Calculated properties

1. copper mercury scandium telluride CuHg$_{2}$ScTe$_{4}$ (Cm, No. 8): HISS V/N 32.6 Å^3/atom
2. ordered LaZn$_{1.5}$Hg$_{1.5}$Si (C2, No. 5): hybrid DFT (HSE06) V/N 21.1 Å^3/atom
3. AsN$_{4}$PSr (Cc, No. 9): PET-MAD-S 1.6 (machine-learned potential) V/N 13.3 Å^3/atom
4. InGa4AlN6 (P3m1): GFN1-xTB (tight binding) V/N 13.5 Å^3/atom
5. Si$_{4}$Ta$_{3}$Te$_{4}$Zr (I4mm, No. 107), +2.4% equibiaxial strain in (001): HSE06+D3(BJ) V/N 20.1 Å^3/atom
6. MgZnO2 (P3m1): rigid-ion Morse (force field) V/N 11.8 Å^3/atom
7. AsGa$_{2}$N (R3m, No. 160): DFT (r2SCAN) V/N 16.8 Å^3/atom
8. molybdenum iron silicide MoFe$_{3}$Si$_{2}$ (P4/mmm, No. 123), +0.8% axial strain in the [001] direction: HISS V/N 10.7 Å^3/atom
9. ordered Cd$_{0.75}$Zn$_{0.25}$S$_{0.25}$Te$_{0.75}$ (R3m, No. 160), +3% equibiaxial strain in (11-20): hybrid DFT (HSE06) V/N 32.3 Å^3/atom
10. LuO$_{6}$PSr$_{2}$ (Fm-3m, No. 225), initial space group R-3: DFT-LDA V/N 11.4 Å^3/atom
11. Ba2PdGa (R3m): DFT (PBEsol) V/N 36.6 Å^3/atom
12. CdZnAl2In2O8 (Cm): DFT-LDA V/N 11.4 Å^3/atom
13. F$_{8}$MgNbO$_{2}$V (Cm, No. 8), +3.6% axial strain in the [100] direction: HSE06+D3(BJ) V/N 15.0 Å^3/atom
14. ordered HgS$_{0.25}$Se$_{0.25}$Te$_{0.5}$ (Amm2, No. 38): DFT (PBEsol) V/N 30.7 Å^3/atom
15. Hf$_{2}$S$_{4}$SeSnTe (Cm, No. 8): r²SCAN+D3(BJ) V/N 25.5 Å^3/atom
16. Hg$_{2}$SeTe$_{2}$Zn (P3m1, No. 156): SCAN+rVV10 V/N 30.1 Å^3/atom
17. ordered Sc$_{0.5}$Al$_{0.5}$N (I4$_{1}$/amd, No. 141), +1.5% equibiaxial strain in (001): optPBE-vdW V/N 10.4 Å^3/atom
18. PtCu$_{2}$Al intermetallic (F-43m, No. 216): hybrid DFT (HSE06) V/N 13.3 Å^3/atom
19. KSe (P63/mmc): optPBE-vdW V/N 34.6 Å^3/atom
20. ordered In$_{0.75}$Ga$_{0.25}$N (I-42m, No. 121), +2% equibiaxial strain in (001): DFT (r2SCAN) V/N 14.7 Å^3/atom
21. CuSnBi (P63mc), at 2 GPa: PET-MAD-S 1.6 (machine-learned potential) V/N 23.6 Å^3/atom
22. strontium ruthenium aluminum oxide Sr$_{2}$RuAlO$_{6}$ (Fm-3m, No. 225): HSE12s (remark: not the ground state) V/N 11.1 Å^3/atom
23. CaNi4GeP2 (P4/mmm): r²SCAN+rVV10 V/N 13.6 Å^3/atom
24. Ti2Tl (I4/mmm): DFT (r2SCAN) V/N 18.6 Å^3/atom